crystal & symmetry & system & functional & remark & result \\
\hline
nickel tungstate & P2/c, No. 13 & (100) plane strained biaxially by +3%, remaining dimensions unchanged & DFT-PBEsol & not the ground state & lowest optical phonon at the zone centre (negative if imaginary) 84.12 cm⁻¹ \\
Rb$_{2}$CdCl$_{2}$Br$_{2}$ & I4/mmm, No. 139 & - & SOGGA & - & lowest optical phonon at the zone centre (negative if imaginary) 41.40 cm⁻¹; mean electronic relative permittivity 3.113; long-wavelength refractive index (mean over directions) 1.764; birefringence (extraordinary less ordinary index) 0.002 \\
GaAl$_{2}$P$_{2}$As & I-4m2, No. 119 & under uniaxial strain of +1.5% in the [110] direction & DFT-r2SCAN & - & lowest optical phonon at the zone centre (negative if imaginary) 99.66 cm⁻¹; mean lattice thermal conductivity at 300 K 46.65 W/(m K); lattice thermal conductivity across the c axis at 300 K 53.61 W/(m K); mean lattice thermal conductivity at 300 K with a single isotope of each element 47.94 W/(m K) \\
Sn$_{5}$Te & C2/m, No. 12 & - & DFT-r2SCAN & - & lowest optical phonon at the zone centre (negative if imaginary) -40.49 cm⁻¹ \\
Rb$_{2}$Li$_{2}$ZnCdSe$_{4}$ & C222, No. 21 & - & PBEsol+D3(BJ) & - & lowest optical phonon at the zone centre (negative if imaginary) 59.11 cm⁻¹ \\
RhPb2 & I4/mcm & on the lattice of RhSn2 & HISS & - & lowest optical phonon at the zone centre (negative if imaginary) 87.90 cm⁻¹ \\
Ni$_{2}$AlGa & P4/mmm, No. 123 & constrained to the Pd$_{2}$AlGa lattice & DFT-r2SCAN & - & lowest optical phonon at the zone centre (negative if imaginary) 73.45 cm⁻¹ \\
GaAlNP & R3m, No. 160 & under biaxial strain of +0.5% in the (0001) plane & DFT-r2SCAN & - & lowest optical phonon at the zone centre (negative if imaginary) 131.4 cm⁻¹ \\